Computed values

| crystal | symmetry | functional | result |
|---|---|---|---|
| tetragonal Ag2CsAs | I41/amd, no. 141 | hybrid DFT (HSE06) | calculated smallest valence-to-conduction band separation at the same k-point 1.27 eV |
| CsFe2O3F | P6322 | DFT (r2SCAN) | density 3.88 g cm⁻³; formation energy ΔEcp relative to the most competing phases 78 meV atom⁻¹; cohesive energy per atom 4.72 eV/atom |